DFT results

Formula; Space group; System; Functional; Remark; Surface energy γ [J m-2]
Ruddlesden-Popper Ba2ZrO4(001) surface; -; film thickness 6.7 Å; vdW-DF-cx; doubtful: it includes the strain energy of another functional's geometry; 0.80
argutite (GeO2); -; (100) face, film thickness 11.1 Å; r²SCAN; doubtful: it includes the strain energy of another functional's geometry; 1.24
GeSiO4(100) surface; P-421m, No. 113; film thickness 6.5 Å; PET-OMat-S+D3(BJ) (machine-learned potential); -; 1.29
VNbN2(11-20) surface; P-6m2, No. 187; film thickness 4.3 Å; PET-OMat-S (machine-learned potential); -; 2.61
PtInAl(110) surface; F-43m, No. 216; film thickness 6.6 Å; PBE; -; 0.94
AlN(110) surface; F-43m, No. 216; film thickness 10.8 Å; PET-OMAD-S (machine-learned potential); -; 2.36
Hf2Zr2N3(11-20) surface; R3m, No. 160; film thickness 8.0 Å; r²SCAN+rVV10; doubtful: it includes the strain energy of another functional's geometry; 2.67
Cd2V2O7(110) surface; C2/m, No. 12; film thickness 5.4 Å; PBEsol; -; 0.48
Ta2AsP; Imm2; (010) surface, 8.5 Å film; PBEsol; -; 2.89
LaRhGe3(100) surface; I4mm, No. 107; film thickness 6.6 Å; LDA; doubtful: it includes the strain energy of another functional's geometry; 1.25
ZnBi(001) surface; Pbca, No. 61; film thickness 4.1 Å; LDA; -; 0.41
RbF(001) surface; Fm-3m, No. 225; film thickness 8.2 Å; LDA; -; 0.23